1. H-covered Si(110) with one adatom bound to each topmost Si, etch step (*Si)(*SiH)2SiH + NH3(g) → (*Si)(*SiH)SiH(NH2) + *SiH2 (NH3 breaking the Si-Si chain bond), 1.25 nm² slab model: transition-state theory on r²SCAN+rVV10 (remark: this method missed its lab check on barriers) log base 10 of the number of barrier crossings per second per open site from the gas at 25 °C and 1 Torr -24.6, log base 10 of the number of barrier crossings per second per open site from the gas at 250 °C and 1 Torr -13.0, log base 10 of the number of barrier crossings per second per open site from the gas at 600 °C and 1 Torr -6.6, log₁₀[k(25 °C)/s⁻¹] for reaction from the adsorbed complex -18.4
2. stepped 4H-SiC(000-1) surface with bilayer steps, H-terminated except at the reaction site, reaction NH3(g) → NH2* + H* (dissociative adsorption; NH2 goes to the Si atom and H to the C atom) at an atom of a step's edge and a top atom bonded to it (bare Si and bare C), lateral cell area of 2.62 nm²: transition-state theory on ωB97M-V//r²SCAN+rVV10 (remark: r2SCAN+rVV10 missed its lab check on barriers) decadic logarithm of the rate per available site in 1/s, from the gas phase over the barrier, at 1 Torr and 1350 °C 4.7, decadic logarithm of the rate per available site in 1/s, from the gas phase over the barrier, at 1 Torr and 1600 °C 4.5, lg(k/s⁻¹), adsorbed state → TS, at 1100 °C 10.9, lg(k/s⁻¹), adsorbed state → TS, at 1350 °C 11.3, lg(k/s⁻¹), adsorbed state → TS, at 1600 °C 11.5
3. hydroxylated α-Al2O3(0001), with 15.3 bridging OH per nm², reaction O-AlMe(OiPr)* + H2O → O-Al(OH)(OiPr)* + CH4 (co-reactant's ligand exchange; following O-H* + AlMe2(OiPr) → O-AlMe(OiPr)* + CH4; the grafted Al is bonded to one O and one OH of the surface), 1.37 nm² cell: transition-state theory on RPBE//r²SCAN+rVV10 (remark: r2SCAN+rVV10 missed its lab check on barriers) decadic logarithm of the rate per available site in 1/s, from the gas phase over the barrier, at 1 Torr and 100 °C -5.8, decadic logarithm of the rate per available site in 1/s, from the gas phase over the barrier, at 1 Torr and 200 °C -4.3, decadic logarithm of the rate per available site in 1/s, from the gas phase over the barrier, at 1 Torr and 300 °C -3.2, decadic logarithm of the rate per available site in 1/s, from the gas phase over the barrier, at 1 Torr and 400 °C -2.5, lg(k/s⁻¹), adsorbed state → TS, at 100 °C 2.9
4. (0001) LaF3, ligand transfer F* + Si(CH3)4 → CH3* + SiF(CH3)3, which hands CH3 to a top La atom (originally bonded to 9 F), A = 1.33 nm² per surface cell: transition-state theory on ωB97M-V//r²SCAN+rVV10 (remark: r2SCAN+rVV10 missed its lab check on barriers) log10 of the rate in s⁻¹ at which a free site reacts over the barrier with the gas at 1 Torr, 150 °C -18.9, log10 of the rate in s⁻¹ at which a free site reacts over the barrier with the gas at 1 Torr, 250 °C -15.1, log10 of the rate in s⁻¹ at which a free site reacts over the barrier with the gas at 1 Torr, 350 °C -12.6, log10 of the rate coefficient in s⁻¹ for crossing the activation barrier from the adsorbed state, 150 °C -13.2, log10 of the rate coefficient in s⁻¹ for crossing the activation barrier from the adsorbed state, 250 °C -8.4, log10 of the rate coefficient in s⁻¹ for crossing the activation barrier from the adsorbed state, 350 °C -5.1
5. amorphous SiO2 with 1.4 free OH per nm², etch step (*O)3SiF + HF(g) → (*O)2SiF2 + *OH (HF breaking the Si-O back bond, with a neighbouring group of the surface as the proton's relay), at the Si that starts bonded to F at 1.58, O at 1.62, O at 1.64 and O at 1.66 Å, whose 1.62 Å bond breaks, 1.45 nm² cell: transition-state theory on rev-vdW-DF2//r²SCAN+rVV10 (remark: r2SCAN+rVV10 missed its lab check on barriers; one patch of a glass that a learned potential made; one site of one small amorphous model; the surface is metastable, as it has a lower form) log base 10 of the number of barrier crossings per second per open site from the gas at 25 °C and 1 Torr -17.6, log base 10 of the number of barrier crossings per second per open site from the gas at 250 °C and 1 Torr -9.0, log base 10 of the number of barrier crossings per second per open site from the gas at 600 °C and 1 Torr -4.3, log₁₀[k(25 °C)/s⁻¹] for reaction from the adsorbed complex -13.7, log₁₀[k(250 °C)/s⁻¹] for reaction from the adsorbed complex -2.7, log₁₀[k(600 °C)/s⁻¹] for reaction from the adsorbed complex 3.1
6. Ge(111) surface covered with adsorbed hydrogen, reaction Si3H8(g) + H* → Si2H5* + SiH4(g) (exchange with a surface group; the molecule's Si atom gives one of its own H atoms to the leaving group, and takes the surface's) at a surface Ge atom, lateral cell area of 1.25 nm²: transition-state theory on ωB97M-V//r²SCAN+rVV10 (remark: not checked against measurements) decadic logarithm of the rate per available site in 1/s, from the gas phase over the barrier, at 1 Torr and 300 °C -10.3, decadic logarithm of the rate per available site in 1/s, from the gas phase over the barrier, at 1 Torr and 400 °C -8.5, decadic logarithm of the rate per available site in 1/s, from the gas phase over the barrier, at 1 Torr and 500 °C -7.2, lg(k/s⁻¹), adsorbed state → TS, at 300 °C -2.2, lg(k/s⁻¹), adsorbed state → TS, at 400 °C -0.1, lg(k/s⁻¹), adsorbed state → TS, at 500 °C 1.5
7. amorphous AlF3, ligand transfer F* + SiCl2(CH3)2 → Cl* + SiFCl(CH3)2, which hands Cl to a top Al atom (originally bonded to 5 F), A = 1.39 nm² per surface cell: transition-state theory on r²SCAN+rVV10 (remark: this method missed its lab check on barriers; a higher saddle may lie on the way; one site of one small amorphous model; the barrier may be largely the molecule's release from another site) log10 of the rate in s⁻¹ at which a free site reacts over the barrier with the gas at 1 Torr, 250 °C -3.0, log10 of the rate in s⁻¹ at which a free site reacts over the barrier with the gas at 1 Torr, 350 °C -2.5, log10 of the rate coefficient in s⁻¹ for crossing the activation barrier from the adsorbed state, 150 °C -4.2, log10 of the rate coefficient in s⁻¹ for crossing the activation barrier from the adsorbed state, 250 °C -1.1, log10 of the rate coefficient in s⁻¹ for crossing the activation barrier from the adsorbed state, 350 °C 1.0
8. otherwise H-covered Si(001)-2×1, reaction H2O(g) → OH* + H* (dissociative adsorption) at the two atoms of one dimer (bare Ge and bare Ge), 2.36 nm² cell: transition-state theory on ωB97M-V//r²SCAN+rVV10 with a CCSD(T) cluster correction (remark: r2SCAN+rVV10 missed its lab check on barriers) decadic logarithm of the rate per available site in 1/s, from the gas phase over the barrier, at 1 Torr and 400 °C 0.8, decadic logarithm of the rate per available site in 1/s, from the gas phase over the barrier, at 1 Torr and 600 °C 1.2, decadic logarithm of the rate per available site in 1/s, from the gas phase over the barrier, at 1 Torr and 800 °C 1.5, decadic logarithm of the rate per available site in 1/s, from the gas phase over the barrier, at 1 Torr and 1000 °C 1.7, lg(k/s⁻¹), adsorbed state → TS, at 400 °C 7.0, lg(k/s⁻¹), adsorbed state → TS, at 600 °C 8.1
9. β-Si3N4 (0001) slab with 6.0 surface NH2 and 6.0 surface NH per square nanometer, etch step (*N)2(*NH)Si(NH2) + H2O(g) → (*N)2Si(NH2)(OH)···*NH2 (H2O adding across the Si-N back bond (to *NH)), A = 1.50 nm² per surface cell: transition-state theory on rev-vdW-DF2//r²SCAN+rVV10 (remark: r2SCAN+rVV10 missed its lab check on barriers) log10 of the rate in s⁻¹ at which a free site reacts over the barrier with the gas at 1 Torr, 25 °C -23.1, log10 of the rate in s⁻¹ at which a free site reacts over the barrier with the gas at 1 Torr, 250 °C -12.4, log10 of the rate in s⁻¹ at which a free site reacts over the barrier with the gas at 1 Torr, 600 °C -6.7, log10 of the rate coefficient in s⁻¹ for crossing the activation barrier from the adsorbed state, 25 °C -18.6, log10 of the rate coefficient in s⁻¹ for crossing the activation barrier from the adsorbed state, 250 °C -5.5, log10 of the rate coefficient in s⁻¹ for crossing the activation barrier from the adsorbed state, 600 °C 1.4
10. H-passivated Si0.25Ge0.75(001)-2×1, except at the reaction site, reaction SiH2Cl2(g) → SiH2Cl* + Cl* (dissociative adsorption) at the two atoms of one dimer (bare Si and bare Si), lateral cell area of 2.51 nm²: transition-state theory on HSE06-D3(BJ)//r²SCAN+rVV10 with a ωB97M-V cluster correction (remark: r2SCAN+rVV10 missed its lab check on barriers; one random arrangement of the alloy) decadic logarithm of the rate per available site in 1/s, from the gas phase over the barrier, at 1 Torr and 300 °C 4.0, decadic logarithm of the rate per available site in 1/s, from the gas phase over the barrier, at 1 Torr and 400 °C 3.6, decadic logarithm of the rate per available site in 1/s, from the gas phase over the barrier, at 1 Torr and 500 °C 3.3, lg(k/s⁻¹), adsorbed state → TS, at 300 °C 10.3, lg(k/s⁻¹), adsorbed state → TS, at 400 °C 10.5, lg(k/s⁻¹), adsorbed state → TS, at 500 °C 10.6
11. 2×2 Al adatom structure of clean AlN(0001), reaction C3H8(g) → CH(CH3)2* + H* (dissociative adsorption; CH(CH3)2 goes to the Al rest atom and H to the Al adatom) at an adatom and the nearest rest atom (bare Al and bare Al), lateral cell area of 1.00 nm²: transition-state theory on r²SCAN+rVV10 (remark: this method missed its lab check on barriers) decadic logarithm of the rate per available site in 1/s, from the gas phase over the barrier, at 1 Torr and 1100 °C -0.4, decadic logarithm of the rate per available site in 1/s, from the gas phase over the barrier, at 1 Torr and 1350 °C 0.1, decadic logarithm of the rate per available site in 1/s, from the gas phase over the barrier, at 1 Torr and 1600 °C 0.5
12. ZrO2(-111) (monoclinic, fluorinated surface, 18.0 F/nm²), ligand transfer F* + AlCl(CH3)2 → Cl* + AlF(CH3)2, which hands Cl to a top Zr atom (originally bonded to 5 F and 3 O), A = 1.33 nm² per surface cell: transition-state theory on rev-vdW-DF2//r²SCAN+rVV10 (remark: r2SCAN+rVV10 missed its lab check on barriers; a higher saddle may lie on the way; the barrier may be largely the molecule's release from another site; the products lie above the transition state; the starting site has a lower form; the surface is metastable, as it has a lower form) log10 of the rate in s⁻¹ at which a free site reacts over the barrier with the gas at 1 Torr, 150 °C 4.3, log10 of the rate in s⁻¹ at which a free site reacts over the barrier with the gas at 1 Torr, 250 °C 3.5, log10 of the rate in s⁻¹ at which a free site reacts over the barrier with the gas at 1 Torr, 350 °C 2.9, log10 of the rate coefficient in s⁻¹ for crossing the activation barrier from the adsorbed state, 150 °C 4.5, log10 of the rate coefficient in s⁻¹ for crossing the activation barrier from the adsorbed state, 250 °C 6.1, log10 of the rate coefficient in s⁻¹ for crossing the activation barrier from the adsorbed state, 350 °C 7.2